Computed values

InGaZnO<sub>4</sub> (IGZO) in No. 10, Cr<sub>Ga</sub> defect, Ga and Zn ordered in rows, charge +2, spin 1/2, about Cs symmetry, nucleus: O with 1 Cr at 1.80 Å and 3 In at 2.26 to 2.40 Å, 1.8 Å from the atom with the most spin by r²SCAN on HSE06 geometries -> ¹⁷O nuclear quadrupole coupling e²Qq/h -2.74 MHz, spin density integrated over the atom's Voronoi cell 0.027 electrons
freestanding (011)-oriented HfO<sub>2</sub> thin film 6 cation layers thick, cut from the ferroelectric orthorhombic Pca2_1 phase, polarization along c, 1 F⁻ adsorbed on the positive surface and 1 O replaced by F on the negative surface per 37 Å² cell by HSE06 on r²SCAN+rVV10 geometries (remark: not checked against measurements; the k-mesh can miss a band edge) -> E<sub>vac</sub> − E<sub>CBM</sub>(bulk) at the positive polar face 3.34 eV, bulk-referenced electron affinity (negative polarization face) 1.25 eV
F-Si(111) surface with each top Si atom singly terminated, etch step (*Si)3SiF + H2O(g) → (*Si)2SiF(OH) + *SiH (H2O breaking the Si-Si back bond), simulation cell of 1.15 nm² by r²SCAN+rVV10 (remark: its k-points omit Γ, so the gap may be too wide) -> pre-reaction highest occupied energy level of the slab with respect to vacuum -6.83 eV, E<sub>LUMO</sub> (slab, before reaction, vs. vacuum) -5.53 eV
atomic H adsorbed on β-Si<sub>3</sub>N<sub>4</sub>(0001) with 6.0 OH and 6.0 NH per nm², adsorbate surface density 0.67 × 10¹⁸ m⁻² by r²SCAN+rVV10 (remark: the surface is metastable, as it has a lower form) -> deformation energy of the surface 0.00 eV, adsorbate-slab interaction energy, excluding deformation energies -0.12 eV, nonlocal dispersion contribution to the adsorption energy -0.05 eV, ΔZPE_ads 0.04 eV, highest harmonic wavenumber of the adsorbate 256 cm⁻¹
α-quartz SiO2(0001) with 9.7 geminal silanols per nm², etch step (*O)SiF3 + HBr(g) → *OH + SiBrF3(g) (HBr breaking the last Si-O back bond; once the site has reacted with 1 HF), 1.44 nm² cell by HSE06-D3(BJ)//r²SCAN+rVV10 with a CCSD(T) cluster correction (remark: r2SCAN+rVV10 missed its lab check on barriers) -> forward barrier from the adsorbed state 1.75 eV, ΔE‡ measured from the separated reactants 1.50 eV, reverse barrier from the adsorbed products 1.48 eV, overall E<sub>a</sub> (max. rise from any state to a later one, incl. desorption) 1.75 eV
the reaction MoO2I2* → MoO2I* + I* on Mo(110) precovered with 8.9 C per nm², 1.12 nm² cell by RPBE//rev-vdW-DF2 (remark: the layer has a lower arrangement that the search missed; the surface itself rearranges; the layer rearranges into a higher form than its reference, and a lower one may exist; may include a further rebuilding of the surface; the clean surface's value is doubtful) -> difference in gas-referenced transition-state energy between the covered and clean surfaces (covered − clean) -0.74 eV
Rh (rhodium metal) in No. 225, free-standing 1.75 nm thick (110) film, 13-atomic-layer film with current flowing along [001] at 300 K by RPBE on rescaled r²SCAN geometries (remark: not checked against measurements; functionals differ widely on its moments) -> ballistic electrical conductance per unit width with a rigid -0.2 eV shift of the Fermi level 29.3 G₀/nm, ballistic electrical conductance per unit width with a rigid -0.1 eV shift of the Fermi level 32.0 G₀/nm, ballistic electrical conductance per unit width with a rigid +0.1 eV shift of the Fermi level 35.3 G₀/nm, ballistic electrical conductance per unit width with a rigid +0.2 eV shift of the Fermi level 39.9 G₀/nm
CC(O)CHCO on Ru(10-11) by r²SCAN+rVV10//rev-vdW-DF2 (remark: the same calculation in rev-vdW-DF2 missed its lab check) -> formation energy referenced to gas-phase CH<sub>4</sub>, H<sub>2</sub>O and H<sub>2</sub> 4.37 eV
Bi segregated at the Σ3 (111)[1-10] symmetric tilt grain boundary in fcc Cu, A = 0.66 nm² per solute by DFT (r2SCAN) (remark: not checked against measurements) -> surface binding energy of the solute relative to a substitutional site in bulk Cu, negative for binding, at the most stable site on either fracture surface -2.79 eV
interstitial F in amorphous In-Ga-Zn oxide (In:Ga:Zn = 2:3:1), at a site where it rests at charge -1 as a fluoride ion, with F bonded to Ga at 1.99 Å, In at 2.10 Å, Fermi level at the conduction band minimum, against ½F2 by DFT (r2SCAN) (remark: a learned potential made the glass; not checked against measurements; one site in one model) -> formation energy of the defect in the -1 charge state -2.97 eV
isolated neutral Ne–Sc diatomic system, lowest-energy electronic solution found, vs. two non-interacting atoms by scalar-relativistic ωB97M-V (remark: not checked against measurements) -> interaction energy at a separation of 1.5 Å 5.780 eV, interaction energy at a separation of 1.6 Å 3.719 eV, interaction energy at a separation of 1.8 Å 1.620 eV, interaction energy at a separation of 2 Å 0.819 eV, interaction energy at a separation of 2.2 Å 0.488 eV, interaction energy at a separation of 2.4 Å 0.313 eV
pseudomorphic Zr film on the bare cubic TaN(100) surface by DFT (PBEsol) (remark: the same calculation in r2SCAN+rVV10 missed its lab check on wetting; depends on the slab's thickness, as the crystal is unstable; a soft, vacancy-free slab, unlike the real crystal; the slab's layers can slide, which moves energies by 0.2 eV) -> differential formation energy per atom of monolayer 1, unstrained bulk metal reference (wetting if negative) -0.56 eV, energy per atom to add ML 2, referenced to strain-free bulk metal 0.21 eV, γ(1 ML/substrate) − γ(bare substrate), with μ<sub>metal</sub> = E<sub>bulk</sub> -0.93 J m-2, first-layer binding energy per atom with respect to isolated gas-phase atoms (positive if bound) 7.35 eV
the gas-phase dissociation Si(NEt2)(OMe)2 → Si(NEt2)(OMe) + OCH3 by B2GP-PLYP-D3(BJ)//ωB97X-D3(BJ) (remark: not checked against measurements) -> bond dissociation energy at 0 K 2.78 eV
3C-silicon carbide, Br<sub>C</sub> defect, charge state +3, free-carrier scattering neglected, defect concentration 1 × 10²⁰ cm⁻³ by PBEsol (partly with r²SCAN force constants) + T-matrix and Boltzmann transport (remark: the same calculation in r2SCAN missed its lab check on dopants that give free carriers; the defect's scattering is probably a little low; may not be converged in the phonon mesh; from a small supercell, whose images affect the defect strongly) -> lattice thermal conductivity (T = 300 K, boundary mean free path Λ<sub>b</sub> = 20 nm) 28.0 W/m-K, lattice thermal conductivity (T = 300 K, boundary mean free path Λ<sub>b</sub> = 100 nm) 57.0 W/m-K, lattice thermal conductivity (T = 300 K, boundary mean free path Λ<sub>b</sub> = 1000 nm) 89.1 W/m-K
TiN (titanium nitride) in No. 225, free-standing 0.63 nm diameter [111] nanowire, wire stoichiometry Ti<sub>12</sub>N<sub>12</sub>, 24 atoms in the 1D unit cell by DFT (r2SCAN) (remark: this method missed its lab check on elements' work functions; magnetic here, unlike the bulk, perhaps spuriously) -> work function 3.31 eV